Compound	Symmetry	System	Method	Remark	Local p-channel spin population (PAW-sphere projection) [electrons]
rutile GeO2	P42/mnm	Os on Ge's site, charge +1, spin 3/2, about D2h symmetry, nucleus: O with 2 Ge at 1.90 to 1.95 Å and 1 Os at 1.93 Å, 1.93 Å from the atom with the most spin, mean of 4 alike	HSE06 hybrid DFT	the ground state is unsure	0.090
m-HfO₂	-	Ba(Hf)-Ba(Hf) pair, charge -1, spin 1/2, about C1 symmetry, nucleus: O with 1 O at 2.01 Å, 2 Hf at 2.01 to 2.32 Å and 2 Ba at 2.45 to 2.57 Å, part of the defect and with the most spin	HSE06 hybrid DFT	this charge is never the stable one	0.461
alpha-Al₂O₃	R3̄c, no. 167	Cuᵢ-La(Al) pair, charge +3, spin 1, about C1 symmetry, nucleus: O with 4 Al at 1.89 to 2.16 Å and 1 Cu at 1.93 Å, 1.93 Å from the atom with the most spin	HSE06 hybrid DFT	-	0.126
w-AlN	-	Li(Al), charge +1, spin 3/2, about C3v symmetry, nucleus: N with 4 Al at 1.88 to 1.90 Å, 2.93 Å from the atom with the most spin, mean of 6 alike	HSE06 hybrid DFT	-	0.033